{"compound": "trigonal SrCeCu2Si2", "space_group": "P-3m1", "method": "DFT-r2SCAN", "formation energy [eV per atom]": -0.54}
{"compound": "monoclinic NaLi2Rh3O6", "space_group": "C2/m", "method": "DFT-r2SCAN", "formation energy [eV per atom]": -1.39}
{"compound": "rhombohedral Ba2Mg15Zn2", "space_group": "R-3m", "method": "DFT-r2SCAN", "formation energy [eV per atom]": -0.04}
{"compound": "tetragonal RuAuZn2", "space_group": "P4/mmm", "method": "DFT-r2SCAN", "formation energy [eV per atom]": -0.11}